Computed values

HSE06 gives Cr3Si-type V3Pt (+2.4% (001) biaxial strain, out-of-plane dimension fixed) an electronic DOS in a window of about ±0.2 eV centered on the Fermi energy of 0.928 states/eV per atom, a strain energy per atom of 27.33 meV/atom and an avg. in-plane stress (+ = tension) of 12.79 GPa. r2SCAN gives ordered TaGe0.75Sn0.25 (space group R3m) an electronic DOS in a window of about ±0.2 eV centered on the Fermi energy of 0.649 states/eV per atom. LDA predicts that ordered Sn0.5Ge0.5As (space group I-42d) has an electronic DOS in a window of about ±0.2 eV centered on the Fermi energy of 0.341 states/eV per atom. HISS predicts that ZrMo2Te6 (space group P-31m) has an electronic DOS in a window of about ±0.2 eV centered on the Fermi energy of 0.360 states/eV per atom. r²SCAN+rVV10 predicts that GeSbTe3 (space group P21/m) (P = 1 GPa) (remark: doubtful) has an electronic DOS in a window of about ±0.2 eV centered on the Fermi energy of 0.524 states/eV per atom. LDA gives Zr3Pd (space group Pm-3n) an electronic DOS in a window of about ±0.2 eV centered on the Fermi energy of 1.265 states/eV per atom. HSE12 gives Zr3Ga5 (space group Pmmm) an electronic DOS in a window of about ±0.2 eV centered on the Fermi energy of 0.359 states/eV per atom. r²SCAN+D3(BJ) predicts that InSb (space group P4/nmm) (keeping the InBi lattice) (remark: doubtful) has an electronic DOS in a window of about ±0.2 eV centered on the Fermi energy of 0.302 states/eV per atom and a ⟨vF⟩ of 4.557 10⁵ m/s.